Simulation summary

1. the Σ3 (441)/(225)[1-10] asymmetric tilt grain boundary in rock-salt TiN: DFT (r2SCAN) minimum N-N distance 2.57 Å, smallest distance between an nitrogen atom and any titanium atom 1.96 Å, minimum Ti-Ti distance 2.88 Å
2. Si0.5Ge0.5(100)-(2×1), with one H on each dimer atom, surface Si atom (bonded to Si and 2 Ge, and to O of the adsorbate; level with the adsorbate-free surface's top heavy atom) beside reacted EtCOOH (turned into C3H7O2 (with H from the slab, on Si)), coverage 0.82 per nm²: r²SCAN+rVV10 (remark: one random arrangement of the alloy; other products may be lower) length of the Si–Si bond 2.37 Å, d_min(Si–Ge) 2.39 Å, length of the longest silicon–germanium bond 2.44 Å, distance from surface Si to the bonded O atom of the adsorbate 1.66 Å
3. InGaZnO4 in the amorphous phase, O atom (bonded to 2 Ga and 1 Zn at 1.83 to 1.95 Å), defect-free, quenched sample 1: DFT (r2SCAN) (remark: such values missed their lab check; a learned potential made the glass) ¹⁷O quadrupolar coupling constant C_Q 4.97 MHz, asymmetry ηQ of the quadrupole coupling tensor 0.59
4. homogeneous gas reaction in which GeCl4 and Al(CH3)3 swap ligands to yield GeCl3CH3 and Al(CH3)2Cl: PBE0-D3(BJ)//ωB97X-D3(BJ) (remark: not checked against measurements) H(TS) − H(separated reactants) at 298 K on the singlet (S = 0) surface 38.3 kJ/mol
5. elementary step Al(CH3)2* + * → Al(CH3)* + CH3* on Mo(111): r²SCAN+rVV10//rev-vdW-DF2 (remark: this method puts whole depositions too far uphill) energy of reaction with all species adsorbed separately -0.08 eV
6. monoclinic zirconia in #14, interstitial Cr (Cr(i)): DD-RSH-CAM (remark: a lower state may be missing; less sure for a partly filled d or f shell; a charge may not be stable; this method missed its lab check) (+/0) defect level above the top of the valence band 5.60 eV, (+/0) defect level below the bottom of the conduction band 0.68 eV, (0/-) defect level above the top of the valence band 5.74 eV, (0/-) defect level below the bottom of the conduction band 0.55 eV
7. H2PO4 monoanion in an aqueous medium, singlet, protonated at phosphoryl O ×2; ligand, in any protonation state: phosphate: ωB97M-V/SMD//B3LYP-D4 with no outer waters HOMO level -10.237 eV, LUMO energy level (E_LUMO, potentially a diffuse state) 0.925 eV, continuum solvation free energy ΔG_solv -314.3 kJ/mol, dipole moment relative to the centre of mass 7.30 D
8. Cu2O in Pn-3m, N on O's site next to a vacancy of O, charge -1, atom: Cu with 1 O at 1.95 Å and 3 Cu at 2.44 Å, 1.4 Å from the defect: HSE06 ΔSCF on r²SCAN geometries (remark: such values missed their lab check, which had only other elements) EB(Cu 2p) − EB(Cu 2p, perfect crystal) -0.60 eV
9. the reaction dmpd* + O* → CH3C(CH2)CC(CH2)CH3* + OH* on Ru(10-11), dmpd: 2,4-dimethylpentadienyl: rev-vdW-DF2 (remark: not checked against measurements) energy of reaction with all species adsorbed separately 0.18 eV
10. Al (aluminum) in #225, Be solute atom at an Al lattice site, coherent TB on (111),: PBEsol on rescaled r²SCAN geometries (VASP) (remark: not checked against measurements) E_seg at the site nearest the fault plane, negative for binding 0.038 eV, segregation energy at the lowest-energy site near the fault (negative = bound) -0.011 eV
11. gas-phase dissociative ionization e⁻ + Ti(NEtMe)2 → Ti(NEtMe)⁺ (rearranged) + NEtMe + 2 e⁻: r²SCAN-D4//ωB97X-D3(BJ) (remark: not checked against measurements) thermodynamic energy threshold E_thr at 0 K 9.17 eV
12. loss of one H atom from adsorbed NH3 to the W(110) surface, leaving NH2* and H*: optB88-vdW//rev-vdW-DF2 (remark: not checked against measurements) energy of reaction with all species adsorbed separately -0.84 eV